Calculated properties

At the r2SCAN+rVV10 level, Y-doped wurtzite GaN with Y on 16.7% of cation sites ((0001) epitaxial film, 0% biaxial strain, alloy modeled by one Ga₄₀Y₈N₄₈ SQS) (remark: not checked against measurements) shows a longitudinal acoustic velocity along c (open circuit) of 7.14 km s⁻¹.